Computed values

| Formula | Case | Functional | Remark | Defect level (+3/+2) above E_V of a-InGaZnO4 [eV] |
|---|---|---|---|---|
| O vacancy with added SH near the a-SiO2/a-InGaZnO4 interface | in the amorphous InGaZnO4, 0.8 Å away from interface 1 | TASK | one site in one model; a metastable level in HSE06; the passivant doesn't stay bonded at the defect; includes a wider rearrangement of the stack; an unsure charge correction; the same calculation in HSE06 missed its lab check | 1.21 |